Computed values

ThTiO4 (I4_1/a, no. 88), element: O by HSE06, with a core hole → range of the O 1s binding energies over the sites in HSE06 0.00 eV
SnNb2O6 (C2/c, no. 15) by HSE06, with a core hole → range of the O 1s binding energies over the sites in HSE06 0.11 eV
CaSnO3 (Pnma, no. 62) by HSE06, with a core hole → range of the O 1s binding energies over the sites in HSE06 0.01 eV
Hf2TiO6 (P4_2/mnm, no. 136) by HSE06, with a core hole → range of the O 1s binding energies over the sites in HSE06 0.18 eV
LiSr3TaO6 (R-3c) by HSE06, with a core hole → range of the O 1s binding energies over the sites in HSE06 0.00 eV